Simulation summary

Within r2SCAN+rVV10, amorphous In2O3-GeO2-SiO2-ZnO (29.5 mol% GeO2, 18.8 mol% SiO2 and 17.4 mol% ZnO, balance In2O3) (remark: a learned potential made the glass; this method failed its lab check; its conductivities tend to be low) is found to have a Allen-Feldman thermal conductivity (600 K) of 0.721 W/(m K).

Within r2SCAN+rVV10, amorphous Si0.84Sr0.16O0.36N0.98 (remark: a learned potential made the glass; this method failed its lab check; its conductivities tend to be low) is found to have a Allen-Feldman thermal conductivity (100 K) of 0.385 W/(m K), a Allen-Feldman thermal conductivity (150 K) of 0.595 W/(m K), a Allen-Feldman thermal conductivity (200 K) of 0.754 W/(m K), a Allen-Feldman thermal conductivity (250 K) of 0.873 W/(m K), a Allen-Feldman thermal conductivity (400 K) of 1.08 W/(m K) and a Allen-Feldman thermal conductivity (500 K) of 1.15 W/(m K).

Within r2SCAN+rVV10, amorphous Al2O3-SiO2-K2O-SrO (25 mol% Al2O3, 17.9 mol% K2O and 7.1 mol% SrO, balance SiO2) (remark: a learned potential made the glass; the cells have voids; this method failed its lab check; its conductivities tend to be low) is found to have a Allen-Feldman thermal conductivity (600 K) of 0.858 W/(m K).

amorphous Si54B23Ca18Al5 oxide was studied in r2SCAN+rVV10 (remark: a learned potential made the glass; this method failed its lab check; its conductivities tend to be low), where its Allen-Feldman thermal conductivity (600 K) equals 0.916 W/(m K).

Within r2SCAN+rVV10, amorphous Ge48S25Se16In11 (remark: a learned potential made the glass; this method failed its lab check; its conductivities tend to be low) is found to have a Allen-Feldman thermal conductivity (100 K) of 0.212 W/(m K), a Allen-Feldman thermal conductivity (150 K) of 0.233 W/(m K), a Allen-Feldman thermal conductivity (200 K) of 0.242 W/(m K), a Allen-Feldman thermal conductivity (250 K) of 0.247 W/(m K), a Allen-Feldman thermal conductivity (400 K) of 0.253 W/(m K) and a Allen-Feldman thermal conductivity (500 K) of 0.254 W/(m K).

Within r2SCAN+rVV10, amorphous HfO2-SiO2-Y2O3 (25.3 mol% SiO2 and 9.9 mol% Y2O3, balance HfO2) (remark: a learned potential made the glass; this method failed its lab check; its conductivities tend to be low) is found to have a Allen-Feldman thermal conductivity (600 K) of 0.855 W/(m K).

Within r2SCAN+rVV10, amorphous Te45S35P15Ge5 (remark: a learned potential made the glass; the alloy has partly unmixed; this method failed its lab check; its conductivities tend to be low) is found to have a Allen-Feldman thermal conductivity (600 K) of 0.133 W/(m K).

amorphous Te64Ge14Sb14As8 was studied in r2SCAN+rVV10 (remark: a learned potential made the glass; this method failed its lab check; its conductivities tend to be low), where its Allen-Feldman thermal conductivity (600 K) equals 0.146 W/(m K).

amorphous In0.65Zn0.35O1.325 was studied in r2SCAN+rVV10 (remark: a learned potential made the glass; this method failed its lab check; its conductivities tend to be low), where its Allen-Feldman thermal conductivity (100 K) equals 0.472 W/(m K), its Allen-Feldman thermal conductivity (150 K) equals 0.614 W/(m K), its Allen-Feldman thermal conductivity (200 K) equals 0.709 W/(m K), its Allen-Feldman thermal conductivity (250 K) equals 0.773 W/(m K), its Allen-Feldman thermal conductivity (400 K) equals 0.867 W/(m K) and its Allen-Feldman thermal conductivity (500 K) equals 0.894 W/(m K).

Within r2SCAN+rVV10, amorphous Al79Sr21 oxide (remark: a learned potential made the glass; this method failed its lab check; its conductivities tend to be low) is found to have a Allen-Feldman thermal conductivity (600 K) of 1.23 W/(m K).

amorphous B80Si11N9 at 1.850 g/cm³ was studied in r2SCAN+rVV10 (remark: a learned potential made the glass; this method failed its lab check; its conductivities tend to be low), where its Allen-Feldman thermal conductivity (100 K) equals 0.359 W/(m K), its Allen-Feldman thermal conductivity (150 K) equals 0.568 W/(m K), its Allen-Feldman thermal conductivity (200 K) equals 0.734 W/(m K), its Allen-Feldman thermal conductivity (250 K) equals 0.858 W/(m K), its Allen-Feldman thermal conductivity (400 K) equals 1.07 W/(m K) and its Allen-Feldman thermal conductivity (500 K) equals 1.14 W/(m K).

Within r2SCAN+rVV10, amorphous Ta2O5-MgO (43.9 mol% Ta2O5, balance MgO) (remark: a learned potential made the glass; this method failed its lab check; its conductivities tend to be low) is found to have a Allen-Feldman thermal conductivity (600 K) of 0.926 W/(m K).